Simulation summary

RPBE run on F diffusion along the Σ17 (530)[001] symmetric tilt grain boundary in bcc W (remark: the same calculation in r2SCAN missed its lab check) finished: fluorine interstitial migration energy in the [001] direction = 0.55 eV, fluorine interstitial migration energy in the [3-50] direction = 1.61 eV